Calculated properties

| Crystal | Method | Result |
|---|---|---|
| Σ3(111) GB in Cu with a vacancy at the large-volume site and S substituting for Cu at the small-volume site, in a 3× supercell | r²SCAN (on a learned potential's structure, mesh ang: 32) | GB segregation energy E_seg per defect -0.218 eV; grain-boundary energy γ_GB 0.723 J/m2 |
| Mo Σ13(510) GB with the atom at its large-volume site removed and the atom at its small-volume site replaced by S | PET-MAD (a learned potential) | GB segregation energy E_seg per defect -1.24 eV; grain-boundary energy γ_GB 1.78 J/m2; grain boundary excess volume 1.30 angstrom |